Simulation summary

Calculations on the reaction H2Se(g) → SeH* + H* (dissociative adsorption) at neighbouring atoms of two dimers in one row (bare Ge and bare Ge) on adsorbate-free Ge(001)-(2×1) (2.56 nm² cell) with r2SCAN+rVV10 yield a new Se-Ge bond length in the product of 2.40 Å and a new H-Ge bond length in the product of 1.53 Å.